Relaxed structures from a DFT study of Ge on C's site at the perfect 60° dislocation in C (Fd-3m)

They can include metastable forms and reference structures, such as a clean host or a free molecule. Learned potentials proposed many of the starting structures, and made any amorphous part.

The defect in the dipole's cell (C575Ge, charge -1, net moment 1 μB), relaxed in r2SCAN:
576
Lattice="12.0139 -12.4428 -0.6618 14.2418 12.4428 0.4701 0 0 10.0687" pbc="T T T"
C 15.645 -0.222 -0.075
C 16.999 0.346 -0.093
C 12.989 -10.641 0.027
C 14.512 -10.137 0.044
C 10.17 -2.404 0.028
C 14.467 -2.336 0.016
C 11.543 -1.85 -0.013
C 15.878 -1.779 0.009
C 10.162 -10.094 0.063
C 10.256 -8.558 0.101
C 14.614 -8.586 0.075
C 16.128 -8.093 0.105
C 11.712 -8.048 0.082
C 11.742 -6.507 0.09
C 16.142 -6.515 0.109
C 8.883 -6.013 0.149
C 13.191 -5.985 0.079
C 17.626 -5.989 0.146
C 8.869 -4.511 0.132
C 13.154 -4.431 0.061
C 17.606 -4.394 0.127
C 10.263 -3.951 0.08
C 14.59 -3.898 0.058
C 7.422 -2.125 0.141
Ge 19.194 -2.066 0.052
C 7.451 -6.497 0.223
C 19.133 -3.947 0.176
C 7.205 -0.685 0.197
C 6.019 -4.049 0.328
C 21.046 -1.603 0.342
C 4.588 -4.478 0.396
C 6.043 -2.593 0.36
C 25.527 -0.257 0.438
C 21.259 -0.089 0.386
C 22.737 0.337 0.446
C 3.34 -1.87 0.524
C 22.952 1.871 0.549
C 3.579 -0.317 0.633
C 0.777 0.255 0.641
C 5.086 0.115 0.696
C 20.221 2.573 0.709
C 20.242 4.03 0.741
C 21.675 4.461 0.673
C 5.443 1.658 0.754
C 18.809 6.478 0.846
C 19.049 0.654 0.869
C 7.199 2.148 0.903
C 18.84 2.098 0.921
C 7.138 3.774 0.881
C 8.644 4.354 0.928
C 17.387 4.493 0.934
C 8.62 5.961 0.909
C 17.376 5.996 0.919
C 10.328 1.781 1.043
C 11.755 2.336 1.045
C 16.071 2.399 1.036
C 11.652 3.893 1.002
C 15.986 3.942 0.985
C 13.094 4.425 1.002
C 13.066 5.977 0.987
C 10.116 6.497 0.955
C 14.519 6.498 0.978
C 14.561 8.041 0.989
C 10.147 8.082 0.964
C 11.673 8.578 1
C 16.019 8.55 0.971
C 11.817 10.133 1.042
C 16.127 10.093 1.011
C 9.229 -0.341 1.144
C 10.579 0.223 1.129
C 14.692 1.847 1.073
C 13.319 10.635 1.055
C 13.695 -1.822 1.249
C 13.5 -0.259 1.177
C 17.821 -0.088 1.235
C 14.89 0.289 1.16
C 10.826 -10.624 1.3
C 12.31 -10.115 1.298
C 12.414 -8.569 1.33
C 13.899 -8.058 1.334
C 13.925 -6.502 1.34
C 10.992 -4.455 1.338
C 15.361 -4.407 1.334
C 12.406 -3.918 1.312
C 12.296 -2.362 1.265
C 16.696 -2.27 1.327
C 9.441 -1.922 1.283
C 9.562 -8.036 1.38
C 9.591 -6.518 1.392
C 18.39 -6.512 1.436
C 11.022 -5.994 1.356
C 15.399 -5.983 1.353
C 8.164 -4.055 1.418
C 16.831 -3.856 1.355
C 8.127 -2.587 1.359
C 18.094 -1.6 1.449
C 6.731 -6.009 1.523
C 6.737 -4.533 1.535
C 19.882 -4.363 1.476
C 21.433 -3.821 1.549
C 21.578 -2.231 1.608
C 20.528 0.52 1.596
C 3.897 -3.947 1.693
C 3.967 -2.429 1.741
C 5.368 -2.016 1.703
C 23.144 -1.772 1.653
C 23.362 -0.222 1.695
C 24.868 0.271 1.712
C 22.287 2.412 1.844
C 7.131 -0.626 1.897
C 5.665 -0.5 1.935
C 1.435 -0.275 1.891
C 2.952 0.224 1.914
C 20.856 1.994 1.878
C 22.362 3.93 1.894
C 3.182 1.766 1.963
C 4.773 2.236 2.01
C 4.85 3.811 2.039
C 6.38 4.307 2.108
C 19.526 4.505 2.056
C 19.528 5.984 2.067
C 8.034 1.681 2.226
C 18.162 2.483 2.239
C 9.419 3.851 2.219
C 18.112 3.998 2.18
C 10.888 4.404 2.243
C 15.256 4.447 2.244
C 10.857 5.975 2.229
C 15.235 5.984 2.228
C 7.876 6.477 2.157
C 12.336 6.494 2.245
C 16.667 6.507 2.193
C 16.703 8.023 2.206
C 8.337 0.149 2.302
C 12.529 1.82 2.329
C 16.815 1.91 2.313
C 9.516 2.283 2.259
C 13.935 2.359 2.314
C 13.837 3.912 2.269
C 12.377 8.05 2.257
C 13.865 8.561 2.261
C 13.989 10.11 2.299
C 15.471 10.619 2.296
C 11.337 -0.288 2.421
C 12.724 0.258 2.406
C 12.987 -10.641 2.544
C 10.171 -2.406 2.549
C 14.47 -2.334 2.534
C 11.541 -1.851 2.508
C 15.89 -1.784 2.537
C 15.691 -0.22 2.459
C 17.079 0.383 2.452
C 10.153 -10.1 2.576
C 14.51 -10.134 2.561
C 10.252 -8.56 2.616
C 14.614 -8.583 2.592
C 11.71 -8.05 2.598
C 16.131 -8.088 2.622
C 11.741 -6.507 2.607
C 16.146 -6.505 2.626
C 13.19 -5.986 2.595
C 13.153 -4.431 2.577
C 17.603 -4.363 2.643
C 10.263 -3.954 2.602
C 14.591 -3.898 2.574
C 7.384 -2.046 2.571
C 7.449 -6.503 2.743
C 8.883 -6.019 2.675
C 17.637 -5.975 2.665
C 8.87 -4.52 2.659
C 19.103 -3.785 2.685
C 19.005 -2.144 2.688
C 6.022 -4.03 2.839
C 20.841 -1.653 2.841
C 4.59 -4.469 2.911
C 6.042 -2.555 2.862
C 21.105 -0.122 2.881
C 22.688 0.321 2.947
C 3.349 -1.871 3.048
C 25.525 -0.258 2.955
C 22.931 1.863 3.061
C 3.606 -0.323 3.167
C 5.188 0.116 3.233
C 0.773 0.255 3.158
C 20.221 2.537 3.243
C 21.673 4.452 3.194
C 5.477 1.659 3.277
C 20.239 4.011 3.264
C 7.195 2.142 3.422
C 7.141 3.772 3.403
C 17.385 4.502 3.442
C 8.618 5.955 3.434
C 17.376 6.002 3.428
C 18.811 6.485 3.361
C 18.874 2.024 3.529
C 11.649 3.892 3.521
C 15.985 3.947 3.499
C 8.644 4.351 3.451
C 13.093 4.424 3.52
C 13.065 5.977 3.505
C 10.112 6.497 3.475
C 14.519 6.498 3.496
C 14.561 8.041 3.508
C 10.136 8.083 3.483
C 16.021 8.549 3.49
C 11.663 8.577 3.518
C 16.131 10.093 3.533
C 10.532 0.222 3.635
C 10.317 1.778 3.558
C 14.69 1.848 3.586
C 11.751 2.332 3.562
C 16.068 2.406 3.551
C 11.795 10.132 3.558
C 13.312 10.635 3.57
C 9.139 -0.362 3.653
C 13.5 -0.259 3.685
C 14.888 0.287 3.671
C 10.819 -10.626 3.815
C 12.307 -10.116 3.814
C 12.412 -8.57 3.846
C 15.354 -4.412 3.85
C 12.405 -3.92 3.827
C 12.294 -2.363 3.779
C 16.701 -2.291 3.828
C 9.421 -1.907 3.791
C 13.69 -1.824 3.761
C 17.9 -0.155 3.799
C 13.897 -8.059 3.85
C 9.564 -8.038 3.898
C 9.594 -6.523 3.91
C 13.923 -6.503 3.857
C 11.022 -5.996 3.873
C 15.397 -5.984 3.869
C 10.993 -4.457 3.855
C 8.145 -4.017 3.92
C 16.819 -3.861 3.87
C 8.091 -2.503 3.86
C 18.194 -1.695 3.881
C 18.389 -6.502 3.951
C 6.732 -6.003 4.037
C 6.733 -4.524 4.046
C 19.868 -4.309 3.986
C 21.413 -3.812 4.068
C 21.508 -2.238 4.114
C 3.905 -3.944 4.212
C 5.412 -2.009 4.229
C 23.117 -1.769 4.153
C 23.339 -0.228 4.2
C 24.859 0.271 4.221
C 20.606 0.484 4.176
C 19.128 0.601 4.202
C 3.989 -2.423 4.263
C 1.432 -0.274 4.401
C 2.943 0.224 4.421
C 20.897 1.998 4.404
C 22.303 2.415 4.366
C 22.369 3.931 4.412
C 5.763 -0.535 4.514
C 3.18 1.768 4.473
C 4.774 2.241 4.523
C 4.85 3.815 4.554
C 6.38 4.312 4.623
C 19.522 4.513 4.569
C 19.528 5.989 4.58
C 18.127 2.565 4.742
C 9.416 3.847 4.738
C 18.093 4.034 4.684
C 10.854 5.977 4.747
C 15.236 5.985 4.746
C 7.863 6.499 4.66
C 16.67 6.503 4.711
C 16.707 8.024 4.724
C 8.033 1.658 4.755
C 12.529 1.82 4.844
C 16.801 1.913 4.813
C 9.514 2.274 4.778
C 13.935 2.359 4.829
C 13.838 3.912 4.785
C 10.886 4.403 4.761
C 15.257 4.448 4.761
C 12.334 6.494 4.762
C 12.371 8.05 4.773
C 13.862 8.561 4.777
C 13.985 10.11 4.812
C 15.466 10.62 4.81
C 11.335 -0.289 4.93
C 8.39 0.106 4.89
C 12.724 0.259 4.913
C 14.46 -2.34 5.036
C 11.539 -1.85 5.02
C 15.873 -1.791 5.034
C 15.647 -0.227 4.958
C 17.006 0.336 4.95
C 12.988 -10.641 5.06
C 10.155 -10.101 5.097
C 14.512 -10.136 5.077
C 10.252 -8.562 5.134
C 14.614 -8.585 5.108
C 11.709 -8.051 5.116
C 16.13 -8.089 5.139
C 11.74 -6.508 5.124
C 16.144 -6.506 5.143
C 13.188 -5.987 5.112
C 13.149 -4.434 5.093
C 10.262 -3.952 5.113
C 14.583 -3.902 5.087
C 10.168 -2.404 5.061
C 8.883 -6.014 5.183
C 17.634 -5.973 5.181
C 8.868 -4.512 5.166
C 17.595 -4.365 5.158
C 19.099 -3.776 5.204
C 18.99 -2.166 5.176
C 7.422 -2.125 5.176
C 7.205 -0.686 5.232
C 7.45 -6.498 5.257
C 4.588 -4.478 5.431
C 6.019 -4.05 5.362
C 6.044 -2.593 5.395
C 20.859 -1.653 5.383
C 21.193 -0.124 5.421
C 25.522 -0.259 5.469
C 22.708 0.313 5.479
C 3.341 -1.87 5.558
C 22.938 1.86 5.583
C 3.58 -0.317 5.667
C 5.087 0.115 5.73
C 0.776 0.255 5.673
C 20.219 2.568 5.746
C 21.674 4.459 5.708
C 5.444 1.658 5.789
C 20.241 4.027 5.777
C 19.047 0.65 5.91
C 7.199 2.148 5.938
C 7.138 3.775 5.916
C 8.611 5.972 5.946
C 18.809 6.478 5.88
C 18.837 2.095 5.96
C 11.651 3.894 6.037
C 15.986 3.943 6.018
C 8.641 4.356 5.964
C 13.093 4.425 6.036
C 17.386 4.494 5.969
C 13.066 5.978 6.021
C 17.376 5.996 5.954
C 10.108 6.504 5.991
C 14.519 6.498 6.012
C 14.561 8.041 6.022
C 10.127 8.091 6.004
C 11.659 8.581 6.031
C 16.019 8.55 6.004
C 16.128 10.093 6.044
C 10.328 1.78 6.077
C 14.691 1.847 6.104
C 11.754 2.335 6.079
C 16.07 2.401 6.066
C 11.789 10.134 6.064
C 13.31 10.636 6.079
C 9.228 -0.341 6.178
C 13.496 -0.26 6.207
C 17.829 -0.118 6.226
C 10.579 0.223 6.163
C 14.887 0.287 6.191
C 10.825 -10.625 6.332
C 12.309 -10.116 6.331
C 12.403 -3.919 6.344
C 12.292 -2.362 6.295
C 16.663 -2.284 6.308
C 9.441 -1.922 6.317
C 13.687 -1.823 6.275
C 18.119 -1.7 6.325
C 12.413 -8.569 6.363
C 13.897 -8.059 6.367
C 9.561 -8.037 6.414
C 9.591 -6.518 6.426
C 13.922 -6.504 6.373
C 11.021 -5.995 6.39
C 15.393 -5.986 6.386
C 10.991 -4.456 6.372
C 15.348 -4.414 6.363
C 16.802 -3.863 6.377
C 8.127 -2.588 6.394
C 18.385 -6.504 6.467
C 19.858 -4.298 6.505
C 8.164 -4.055 6.452
C 6.731 -6.009 6.558
C 6.737 -4.534 6.569
C 21.414 -3.802 6.596
C 20.52 0.508 6.643
C 3.897 -3.947 6.727
C 21.543 -2.226 6.652
C 5.368 -2.017 6.737
C 23.136 -1.771 6.663
C 23.359 -0.224 6.722
C 24.866 0.271 6.74
C 3.967 -2.429 6.776
C 7.131 -0.626 6.932
C 1.435 -0.275 6.922
C 2.952 0.224 6.947
C 20.856 1.986 6.914
C 22.286 2.409 6.879
C 22.362 3.928 6.927
C 5.665 -0.501 6.97
C 3.182 1.766 6.996
C 4.773 2.237 7.043
C 4.849 3.812 7.073
C 6.379 4.31 7.14
C 19.526 4.503 7.091
C 19.528 5.983 7.101
C 18.111 3.997 7.214
C 7.86 6.503 7.175
C 16.667 6.507 7.227
C 16.703 8.023 7.24
C 8.337 0.149 7.336
C 8.034 1.68 7.26
C 16.815 1.905 7.33
C 9.516 2.283 7.292
C 13.934 2.359 7.347
C 18.161 2.482 7.271
C 9.419 3.85 7.251
C 13.837 3.912 7.302
C 10.887 4.404 7.276
C 15.256 4.447 7.277
C 10.856 5.978 7.261
C 15.235 5.984 7.262
C 12.335 6.495 7.276
C 12.374 8.051 7.287
C 13.864 8.562 7.291
C 13.987 10.111 7.325
C 15.47 10.62 7.326
C 12.724 0.258 7.439
C 12.529 1.819 7.363
C 11.542 -1.851 7.542
C 15.865 -1.784 7.545
C 11.337 -0.288 7.455
C 15.681 -0.22 7.48
C 17.075 0.378 7.457
C 12.987 -10.641 7.577
C 10.159 -10.094 7.61
C 14.509 -10.135 7.594
C 10.256 -8.558 7.65
C 14.613 -8.585 7.625
C 11.711 -8.049 7.632
C 11.742 -6.507 7.641
C 13.189 -5.986 7.63
C 13.151 -4.432 7.611
C 10.263 -3.954 7.636
C 14.585 -3.899 7.605
C 10.171 -2.406 7.583
C 14.457 -2.334 7.552
C 18.775 -2.191 7.581
C 7.385 -2.046 7.606
C 16.127 -8.091 7.656
C 16.14 -6.512 7.659
C 8.884 -6.019 7.709
C 17.623 -5.982 7.696
C 8.87 -4.52 7.694
C 17.582 -4.38 7.67
C 19.046 -3.769 7.696
C 7.449 -6.504 7.777
C 4.59 -4.469 7.945
C 6.022 -4.03 7.874
C 6.042 -2.555 7.897
C 21.026 -1.61 7.933
C 21.163 -0.121 7.93
C 25.528 -0.258 7.985
C 22.711 0.341 7.982
C 3.347 -1.871 8.082
C 22.946 1.87 8.094
C 3.605 -0.323 8.2
C 0.773 0.255 8.19
C 21.673 4.451 8.227
C 5.187 0.116 8.267
C 5.476 1.659 8.311
C 20.222 2.535 8.276
C 20.239 4.01 8.298
C 7.14 3.773 8.434
C 18.811 6.485 8.395
C 7.194 2.142 8.455
C 15.986 3.943 8.531
C 8.644 4.351 8.476
C 17.385 4.502 8.476
C 8.618 5.956 8.455
C 13.066 5.977 8.538
C 17.376 6.001 8.462
C 10.113 6.498 8.505
C 14.519 6.497 8.529
C 14.561 8.041 8.54
C 10.141 8.085 8.516
C 16.02 8.55 8.523
C 11.67 8.579 8.546
C 10.318 1.778 8.592
C 14.69 1.848 8.619
C 18.875 2.021 8.561
C 11.751 2.332 8.596
C 16.069 2.4 8.58
C 11.65 3.892 8.554
C 13.093 4.424 8.553
C 11.812 10.132 8.579
C 16.13 10.093 8.565
C 13.317 10.635 8.594
C 18.018 -1.636 8.72
C 9.14 -0.362 8.687
C 13.5 -0.258 8.718
C 10.533 0.222 8.669
C 14.887 0.288 8.701
C 10.826 -10.623 8.849
C 12.31 -10.115 8.849
C 12.298 -2.362 8.815
C 16.644 -2.275 8.839
C 9.422 -1.907 8.826
C 13.694 -1.822 8.795
C 17.854 -0.13 8.769
C 12.414 -8.569 8.881
C 13.897 -8.059 8.885
C 9.567 -8.035 8.933
C 9.595 -6.521 8.944
C 13.923 -6.503 8.892
C 11.023 -5.995 8.908
C 15.394 -5.987 8.904
C 10.995 -4.456 8.89
C 15.354 -4.413 8.886
C 12.407 -3.919 8.863
C 16.812 -3.862 8.9
C 8.092 -2.503 8.895
C 18.387 -6.51 8.979
C 19.88 -4.353 9.002
C 8.146 -4.017 8.955
C 6.732 -6.003 9.071
C 6.734 -4.524 9.081
C 21.449 -3.81 9.101
C 21.66 -2.208 9.143
C 3.904 -3.944 9.246
C 23.179 -1.775 9.192
C 23.37 -0.218 9.234
C 20.63 0.488 9.207
C 19.131 0.583 9.215
C 3.988 -2.423 9.297
C 5.412 -2.009 9.263
C 24.87 0.273 9.256
C 1.431 -0.274 9.435
C 20.902 2.002 9.437
C 22.31 2.42 9.399
C 22.371 3.933 9.446
C 5.762 -0.535 9.549
C 2.942 0.224 9.456
C 3.179 1.767 9.508
C 4.774 2.24 9.557
C 4.848 3.812 9.588
C 19.522 4.513 9.602
C 19.528 5.989 9.614
C 18.093 4.033 9.717
C 6.379 4.31 9.656
C 7.875 6.483 9.672
C 16.67 6.503 9.745
C 8.034 1.658 9.788
C 16.801 1.913 9.848
C 9.514 2.275 9.811
C 18.128 2.563 9.773
C 9.417 3.847 9.769
C 13.839 3.912 9.82
C 10.887 4.402 9.794
C 15.258 4.446 9.795
C 10.857 5.975 9.778
C 15.236 5.984 9.779
C 12.336 6.494 9.795
C 16.707 8.024 9.759
C 12.377 8.05 9.805
C 13.864 8.561 9.81
C 13.986 10.11 9.845
C 15.466 10.62 9.844
C 8.39 0.106 9.924
C 12.726 0.259 9.948
C 12.53 1.819 9.879
C 13.937 2.358 9.864
C 11.337 -0.288 9.965
